1. Rb<sub>2</sub>CdPbTe<sub>4</sub> (I-42m): PET-OMAD-S (machine-learned potential) volume 36 Å^3/atom
2. Be<sub>2</sub>Zn<sub>3</sub>S<sub>3</sub>Te<sub>2</sub> (R3m): MACE-MPA-0 (machine-learned potential) volume 21 Å^3/atom
3. CaCuAsF (P4/nmm), +0.5% uniaxial strain along [100]: PET-OMat-S (machine-learned potential) strain energy E<sub>s</sub> 0.010 meV atom⁻¹, uniaxial stress (+ tensile, − compressive) 0.083 GPa
4. ordered Ta<sub>0.5</sub>Nb<sub>0.5</sub>O<sub>2</sub> (R3m): r²SCAN+D3(BJ) crystal density 7.604 g/cc, average nearest-neighbor distance 2.067 angstrom, a-axis length 2.997 angstrom, cell length c 28.46 angstrom, O-site bond length averaged over the 3 nearest neighbours 2.067 angstrom